Cs$_{2}$Bi$_{2}$SnS$_{6}$ (C2/m) was studied in r2SCAN+rVV10, where its m$_{h}$* (∥ b) equals 0.49 mₑ, its hole band mass in a direction inclined at 4° to [100] equals 0.74 mₑ and its hole mass 4° off the ab-plane normal equals 8.0 mₑ.